DFT results

TlCl3 (R-3c), (10-10) surface by r2SCAN+rVV10 => ionisation energy 8.11 eV
CdCs2S2 (Ibam) by r2SCAN+rVV10 => net magnetization 0.00 Bohr magnetons per atom
BaCuSi (P63/mmc), (11-20) surface by PBE => E_surf 0.70 J/m²
Cu3Al2Se4Br (I-4m2) by HSE06+D3 => calculated band-gap energy 2.03 eV
Ni2P (111) surface (Fm-3m), no spin by PBE => work function 4.33 eV
ZnBe3Po2Te2 (110) surface (C2) by band alignment in G0W0 (on r2SCAN's bands) => G0W0 ionization potential 5.95 eV, depth of the G0W0 conduction band minimum below the vacuum level at the most stable surface 3.08 eV
Zn-doped GaAs (10^20.7 cm⁻³) grown at 1000 °C with an anion share of 0.75 by HSE (33% exact exchange) defect energies in mass action => base-10 logarithm of the hole concentration per cm³ 20.53, μ − μ_sat 0.187 eV
Li4TlSbO6 (C2/m) by r2SCAN+rVV10 => mass density 6.21 g/cc, formation energy with respect to competing phases 15 meV atom⁻¹, atomization energy per atom 4.20 eV per atom
CsLiWO4 (P31c) by r2SCAN => self-trapping energy of the electron polaron 1.04 eV, separation between the self-trapped electron level and the bottom of the conduction band 2.60 eV, E_CBM − E_level for an electron self-trapped on tungsten 2.60 eV
NbPtAu (P4mm) by r2SCAN => calculated band-gap energy 0.00 eV
Zn3PbLi2Cl12 (0001) surface (P-31m) by band alignment in G0W0 (on r2SCAN's bands) => G0W0 ionization potential 9.81 eV, depth of the G0W0 conduction band minimum below the vacuum level at the most stable surface 6.03 eV
alpha-ZrNCl (001) surface by HSE06, with the vacuum from r2SCAN+rVV10 => ionization energy of the lowest-energy surface (HSE06) 7.11 eV, depth of the HSE06 conduction band minimum below the vacuum level 4.17 eV
gallium-doped silicon grown at 1200 °C with a dopant concentration of 10^17.25 cm⁻³ by VASP (PBEsol with hybrid band edges) => base-10 logarithm of the hole concentration per cm³ 17.21, log10 of the compensating charge concentration in cm⁻³ 12.98
CoTlS2 (R-3m) by r2SCAN+rVV10 => E_f -0.43 eV per atom
Ni3La (0001) surface (R-3m) by PET-MAD, on a structure that it relaxed and DFT didn't => MLIP adsorption energy E_ads of H at the MLIP-relaxed geometry -1.02 eV, MLIP adsorption energy E_ads of O at the MLIP-relaxed geometry -1.30 eV, MLIP adsorption energy difference (H minus O) at MLIP-optimized geometries 0.28 eV
Ga2PtLi (110) surface (Fm-3m) by PBE => E_surf 0.79 J/m²
SnNa2Cl6 (R-3) by r2SCAN+rVV10 => average electron effective mass 1.42 m_e
ThCr2Si2-type Ni2SmAs2 by r2SCAN (remark: 4f moments left out) => net magnetization 0.00 Bohr magnetons per atom
AlCuMg (Imma) by r2SCAN => net magnetization 0.00 Bohr magnetons per atom
LaNa3H2O2 (R-3m), element: Na, temperature: 600, vacancies: 2 by PET-MAD, by classical dynamics (remark: an upper limit) => log10 of the Na tracer diffusion coefficient (or its upper bound) at 600 K with 2% Na vacancies, from MD with a universal interatomic potential -6.78 cm²/s, log₁₀ σ_Na (ionic, 600 K, 2% of Na sites vacant, universal-potential MD, value or upper limit) -1.95 S/cm
AlZr2N MAX phase (10-10) surface by r2SCAN+rVV10 => work function 4.07 eV
SiO2 in the SSZ-35 (STF) framework at 1.5 bar and 330 K by PBE-D3(BJ) => framework energy above the quartz analogue 10.8 kJ/mol per T
hydrogen dissolved in Mo alloyed with 1000 ppm Rh at 100 °C by PBE with harmonic transition-state theory and trapping => log₁₀[D_app/(m² s⁻¹)] -9.911
Ru2DyCP (Cmcm) by r2SCAN => volume per atom 14.5 Å3/atom